Calculated properties

| compound | case | method | remark | energy barrier for polarization reversal [meV per formula unit] |
|---|---|---|---|---|
| B-doped wurtzite GaN with B on 16.7% of cation sites | stress-free, one quasi-random Ga40B8N48 cell, lowest unconstrained path found for polarization reversal in 48 formula units | HSE06 on r2SCAN+rVV10 geometries | not checked against measurements | 102.8 |